With r2SCAN+rVV10//rev-vdW-DF2, we obtain for CO2* dissociation to CO* + O* on O/Ru(0001) with an initial coverage of 11.8 O atoms/nm² (1.02 nm² cell) (remark: the same calculation in rev-vdW-DF2 missed its lab check on clean surfaces' barriers) an activation energy from the adsorbed reactant of 1.30 eV, a reverse barrier referenced to the products adsorbed separately of 1.56 eV and a transition-state energy referenced to the vapor-phase reactant of 1.01 eV.

Calculations on the surface dissociation step SiClI3* + * → SiClI2* + I* on Co/Si-terminated CoSi(100) with RPBE//rev-vdW-DF2 (remark: an adsorbate has partly split) yield an activation energy from the adsorbed reactant of 0.03 eV.

Calculations on the reaction CH2N* → HCN* + H* on Si-terminated TaSi2(10-12) with rev-vdW-DF2 (remark: this method missed its lab check; the surface itself rearranges) yield an activation energy from the adsorbed reactant of 1.49 eV.

With optB88-vdW//rev-vdW-DF2, we obtain for surface decomposition of CH3Cl* to CH3* + Cl* on the Si termination of TiSi2(111) in the C54 phase (remark: the same calculation in rev-vdW-DF2 missed its lab check) an activation energy from the adsorbed reactant of 0.87 eV and a transition-state energy referenced to the vapor-phase reactant of 0.54 eV.

Calculations on the dissociation of Mo(NH2)(CO)2* into Mo(NH2)(CO)* and CO* on Mo/N-terminated β-Mo2N(001) with optB88-vdW//rev-vdW-DF2 (remark: the same calculation in rev-vdW-DF2 missed its lab check; the surface itself rearranges) yield an activation energy from the adsorbed reactant of 0.96 eV.

With r2SCAN+rVV10//rev-vdW-DF2, we obtain for Rh(211): cyclo[CH(O)CHCH2CH2CHCH]* → cyclo[CH(O)CHCH2CHCHCH]* + H* (remark: the same calculation in rev-vdW-DF2 missed its lab check; the slab's lower magnetic state isn't used) an activation energy from the adsorbed reactant of 0.15 eV.

Calculations on the IrCl dissociation step (IrCl* → Ir* + Cl*) on IrSi(011) with Si termination in the b < a < c setting with optB88-vdW//rev-vdW-DF2 (remark: the same calculation in rev-vdW-DF2 missed its lab check) yield an activation energy from the adsorbed reactant of 0.34 eV.

Calculations on the reaction MoHCp(CO)3* → MoH(CO)3* + (Cp)* on Mo(110) with optB88-vdW//rev-vdW-DF2 (remark: the same calculation in rev-vdW-DF2 missed its lab check; it probably has a faster way to split; only an estimate, as no saddle converged; further bonds break past the saddle) yield an activation energy from the adsorbed reactant of 2.41 eV and a transition-state energy referenced to the vapor-phase reactant of -2.82 eV.

With RPBE//rev-vdW-DF2, we obtain for the surface dissociation step CH3CH(CH3)NC(CH2)NCH(CH3)CH3* + * → CH3CH(CH3)NC(CH2)NC(CH3)CH3* + H* on Ni/Si-terminated NiSi(111) (remark: the barrier may be too low, as DFT didn't follow the whole path) an activation energy from the adsorbed reactant of 1.42 eV.

With RPBE//rev-vdW-DF2, we obtain for the reaction Co(CO)3(NO)* → Co(CO)3* + NO* on Si-terminated CoSi2(111) precovered with 3.6 CO per nm² (1.12 nm² cell) (remark: the path may rise further; only an estimate, as no saddle converged; the reactant is unbound in this method, so this means little) an activation energy from the adsorbed reactant of 1.44 eV.

Calculations on the SiH2N(CH3)2* → N(CH3)2* + SiH2* step on the Si-terminated ZrSi2(021) slab (bulk axes ordered c < a < b) with r2SCAN+rVV10//rev-vdW-DF2 (remark: the same calculation in rev-vdW-DF2 missed its lab check) yield an activation energy from the adsorbed reactant of 0.53 eV.

With optB88-vdW//rev-vdW-DF2, we obtain for the reaction CH3N(CH2)CH2CHN(C)CH3* → CH3N(C)CHCH2N(CH2)CH2* + H* on Al/Co-terminated CoAl(110) (remark: the same calculation in rev-vdW-DF2 missed its lab check) an activation energy from the adsorbed reactant of 0.76 eV.

Calculations on the reaction SiH2I2(a) → SiH2I(a) + I(a) on RhSi(011) in the MnP structure with Si termination (axes b < a < c) with RPBE//rev-vdW-DF2 (remark: it probably has a faster way to split; the reactant is unbound in this method, so this means little) yield an activation energy from the adsorbed reactant of 0.63 eV.

Calculations on scission of surface-bound CH3C(CH)O into surface-bound CH3CO and CH on Ir(111) with RPBE//rev-vdW-DF2 yield an activation energy from the adsorbed reactant of 0.76 eV.

Calculations on the reaction Ni(EtCp)* → Ni* + (EtCp)* on Ni(111) with rev-vdW-DF2 (remark: this method missed its lab check; the saddle has no imaginary mode on a rigid slab; DFT didn't follow the whole path) yield an activation energy from the adsorbed reactant of 0.63 eV.

Calculations on Sc–ligand bond breaking in Sc(CH3CH(CH2)CH3)Cl2* to produce ScCl2* + CH3CH(CH2)CH3* on the Al/Sc-terminated Al3Sc(111) slab with RPBE//rev-vdW-DF2 (remark: an earlier saddle may be higher) yield an activation energy from the adsorbed reactant of 0.34 eV.